A Cl atom (bonded to Cl, and to N and Hf of the surface) of intact adsorbed Cl2 on aminated monoclinic HfO2(001) slab with 3.8 NH2 and 3.8 OH per nm², both in bridge sites (areal coverage of 0.95 per square nanometer) was studied in HSE06 ΔSCF on r2SCAN+rVV10 geometries (remark: its lab check passed, but had no case like this; the surface is metastable, as it has a lower form; at best metastable, as a reacted form is lower; a bond of the surface opens; less sure, as electrons probably drifted into a level that the hole pulls down), where its core-level Cl 2p3/2 binding energy (from the vacuum level of the adsorbate-free surface, calibrated to one measured line) equals 204.51 eV.
Within HSE06 ΔSCF on r2SCAN+rVV10 geometries, a Cl atom (bonded to 2 La of the surface; accepting an H bond from O) of reacted HCl (split into Cl (on La) and H (on O)) on bare hexagonal La2O3(0001) (coverage 0.83 per nm²) (remark: its lab check passed, but had no case like this; other products may be lower; a little less sure, as it converged slowly) is found to have a core-level Cl 2p3/2 binding energy (from the vacuum level of the adsorbate-free surface, calibrated to one measured line) of 202.52 eV.
A Cl atom (bonded to Si, and to Si of the surface; Cl-Si 2.34 Å, Cl-surface Si 2.24 Å) of intact adsorbed SiHCl3 on bare β-Si3N4(0001) (coverage 0.67 per nm²) was studied in HSE06 ΔSCF on r2SCAN+rVV10 geometries (remark: its lab check passed, but had no case like this; the surface is metastable, as it has a lower form; at best metastable, as a reacted form is lower), where its core-level Cl 2p3/2 binding energy (from the vacuum level of the adsorbate-free surface, calibrated to one measured line) equals 205.97 eV.
Within r2SCAN ΔSCF on r2SCAN+rVV10 geometries, a Cl atom (in Cl5Si2; bonded to Si; one of 5 alike) of the adsorbed product of the step O-H* + Si2Cl6 → O-Si(SiCl3)Cl2* + HCl (SiCl3 = trichlorosilyl) on (OH + H)/AlN(10-10) (one Al-OH bond per top Al, one N-H bond per top N) (areal coverage of 1.08 per square nanometer) (remark: its lab check passed, but had no case like this; the surface is metastable, as it has a lower form; the product may have lower forms) is found to have a core-level Cl 2p3/2 binding energy (from the vacuum level of the adsorbate-free surface, calibrated to one measured line) of 204.83 eV.
Within r2SCAN ΔSCF on r2SCAN+rVV10 geometries, a Cl atom (in Cl3Hf; bonded to Hf, and to 2 W of the surface) of the adsorbed product of the step HfCl4 → HfCl3* + Cl* on W(110) with one threefold-site O atom per two top-layer W atoms (2×1 periodicity) (areal coverage of 0.88 per square nanometer) (remark: its lab check passed, but had no case like this; the product may have lower forms) is found to have a core-level Cl 2p3/2 binding energy (from the Fermi level, calibrated to one measured line) of 198.96 eV.
A Cl atom (no bond to the surface; accepting 3 H bonds from N) of reacted HCl (split into Cl (with no bond to the surface) and H (on N)) on α-cristobalite SiO2(101) surface with 4.9 NH2 groups per nm² (areal coverage of 0.61 per square nanometer) was studied in PBEsol ΔSCF on r2SCAN+rVV10 geometries (remark: its lab check passed, but had no case like this; one of several forms of this termination; the surface is metastable, as it has a lower form; other products may be lower), where its core-level Cl 2p3/2 binding energy (from the vacuum level of the adsorbate-free surface, calibrated to one measured line) equals 201.46 eV.
A Cl atom (in Cl4Hf; bonded to Hf; Cl-Hf 2.34 Å; one of 2 alike) of reacted HfCl4 (turned into Cl4H2HfS (with H2S from the slab, on S and Zn)) on zinc-blende ZnS(110) with one H2S per top-layer Zn, one third dissociated to SH + H (areal coverage of 0.82 per square nanometer) was studied in r2SCAN ΔSCF on r2SCAN+rVV10 geometries (remark: its lab check passed, but had no case like this; the surface is metastable, as it has a lower form; other products may be lower), where its core-level Cl 2p3/2 binding energy (from the vacuum level of the adsorbate-free surface, calibrated to one measured line) equals 203.60 eV.
Within PBEsol ΔSCF on r2SCAN+rVV10 geometries, a Cl atom (in Cl3Zr; bonded to Zr; accepting an H bond from O; one of 3 alike) of the adsorbed product of the step O-H* + ZrCl4 → O-ZrCl3* + HCl on hydroxylated wurtzite ZnO(10-10) slab with surface densities of 3.0 terminal OH, 3.0 bridging OH and 3.0 H2O per nm² (areal coverage of 0.75 per square nanometer) (remark: its lab check passed, but had no case like this; the product may have lower forms) is found to have a core-level Cl 2p3/2 binding energy (from the vacuum level of the adsorbate-free surface, calibrated to one measured line) of 202.98 eV.
Within PBEsol ΔSCF on r2SCAN+rVV10 geometries, a Cl atom (in Cl4W; bonded to W, and to Ir of the surface; one of 3 alike) of the adsorbed product of the step WCl5 → WCl4* + Cl* on clean Ir(111) surface (areal coverage of 0.98 per square nanometer) (remark: its lab check passed, but had no case like this; the product may have lower forms) is found to have a core-level Cl 2p3/2 binding energy (from the Fermi level, calibrated to one measured line) of 198.74 eV.
Within r2SCAN ΔSCF on r2SCAN+rVV10 geometries, a Cl atom (in Cl2Si; bonded to Si; accepting an H bond from O; Cl-Si 2.23 Å) of the adsorbed product of the step O-H* + O-SiCl3* → (O)2SiCl2* + HCl (earlier: SiCl4 binds at O-H and loses Cl as HCl) on hydroxylated α-Al2O3(0001) (15.3 bridging OH/nm²) (areal coverage of 0.73 per square nanometer) (remark: its lab check passed, but had no case like this; the product may have lower forms) is found to have a core-level Cl 2p3/2 binding energy (from the vacuum level of the adsorbate-free surface, calibrated to one measured line) of 202.64 eV.
Within r2SCAN ΔSCF on r2SCAN+rVV10 geometries, a surface Cl atom (bonded to Ti of the adsorbate; 0.8 Å below the adsorbate-free surface's top heavy atom) beside reacted Ti(OMe)4 (turned into C4H12ClO4Ti (with Cl from the slab, on Si)) on Si(100)-(2×1), with one Cl on each dimer atom (coverage 0.85 per nm²) (remark: its lab check passed, but had no case like this; other products may be lower) is found to have a core-level Cl 2p3/2 binding energy (from the vacuum level of the adsorbate-free surface, calibrated to one measured line) of 203.53 eV.
Within PBEsol ΔSCF on r2SCAN+rVV10 geometries, a Cl atom (bonded to Al) of intact adsorbed AlCl3 on bare anatase TiO2(101) (coverage 0.86 per nm²) (remark: its lab check passed, but had no case like this) is found to have a core-level Cl 2p3/2 binding energy (from the vacuum level of the adsorbate-free surface, calibrated to one measured line) of 204.23 eV.
A Cl atom (in Cl3Zr; bonded to Zr; accepting an H bond from O) of the adsorbed product of the step O-H* + ZrCl4 → O-ZrCl3* + HCl on hydroxylated β-Ga2O3(010), with 5.8 terminal OH and 5.8 bridging OH per nm² (coverage 0.73 per nm²) was studied in PBEsol ΔSCF on r2SCAN+rVV10 geometries (remark: its lab check passed, but had no case like this; the product may have lower forms), where its core-level Cl 2p3/2 binding energy (from the vacuum level of the adsorbate-free surface, calibrated to one measured line) equals 203.84 eV.
Within r2SCAN ΔSCF on r2SCAN+rVV10 geometries, a Cl atom (in Cl2OW; bonded to W) of reacted WOCl4 (split into Cl2OW (on Co and Si), Cl (on Si) and Cl (on Co and Si)) on CoSi2(111) (bare, Si-Co-Si termination) (areal coverage of 0.91 per square nanometer) (remark: its lab check passed, but had no case like this; other products may be lower) is found to have a core-level Cl 2p3/2 binding energy (from the Fermi level, calibrated to one measured line) of 197.87 eV.
A Cl atom (bonded to 3 Rh of the surface; one of 2 alike) of the adsorbed product of the step SiH2Cl* → SiH2* + Cl* (earlier: SiH2Cl2 dissociates at its bond to Cl) on clean Rh(111) surface (areal coverage of 1.01 per square nanometer) was studied in r2SCAN ΔSCF on r2SCAN+rVV10 geometries (remark: its lab check passed, but had no case like this; the product may have lower forms), where its core-level Cl 2p3/2 binding energy (from the Fermi level, calibrated to one measured line) equals 198.52 eV.
A Cl atom (bonded to Ta, and to Ti of the surface) of intact adsorbed TaCl5 on fully oxygen-covered TiN(111), with the O adatoms extending the N sublattice and a third of them carrying H (areal coverage of 1.08 per square nanometer) was studied in RPBE ΔSCF on r2SCAN+rVV10 geometries (remark: its lab check passed, but had no case like this; an idealized termination; a bond of the surface opens), where its core-level Cl 2p3/2 binding energy (from the Fermi level, calibrated to one measured line) equals 199.52 eV.